Calculations on La6NiZnSn [Immm] with r2SCAN yield an enthalpy of formation of -0.35 eV/atom.

Calculations on Ni6GeBi3S4 [Cm, No. 8] with r2SCAN+rVV10 yield an enthalpy of formation of -0.34 eV/atom.